AgIn$_3$NiRh (Amm2) ((001) in-plane biaxial strain of +2%, no out-of-plane cell relaxation) was studied in DFT-r2SCAN, where its average nearest-neighbor distance ⟨d$_{NN}$⟩ equals 2.771 angstrom, its smallest first-neighbour distance of nickel equals 2.688 angstrom and its d$_{max}$ from Ni to its first coordination shell equals 2.870 angstrom.

Within r2SCAN+D3(BJ), 2Ha-Se$_2$Ta (uniaxial ε_[1-100] = +2.4%, ε$_⊥$ = 0) is found to have an average nearest-neighbor distance ⟨d$_{NN}$⟩ of 2.596 angstrom, a smallest first-neighbour distance of selenium of 2.596 angstrom and a d$_{max}$ from Se to its first coordination shell of 2.614 angstrom.

Within DFT-PBEsol, URuGa5 (P4/mmm) (+2.4% uniaxial strain along [001], other dimensions held) is found to have an average nearest-neighbor distance ⟨d$_{NN}$⟩ of 2.661 angstrom, a smallest first-neighbour distance of uranium of 2.975 angstrom and a d$_{max}$ from U to its first coordination shell of 3.416 angstrom.

HfO$_2$ (Pmn2$_1$) (under +3.38% shear between [100] and [010]) was studied in DFT-HSE06, where its average nearest-neighbor distance ⟨d$_{NN}$⟩ equals 2.068 angstrom, its smallest first-neighbour distance of hafnium equals 2.056 angstrom and its d$_{max}$ from Hf to its first coordination shell equals 2.334 angstrom.